Simulation summary

r²SCAN run on ZnO (wurtzite), Li content 4.17% and In content 4.17% of cation sites, σ = 0, single SQS configuration, Zn44Li2In2O48 (remark: not checked against measurements) finished: a = 3.247 angstrom, unit-cell parameter c = 5.213 angstrom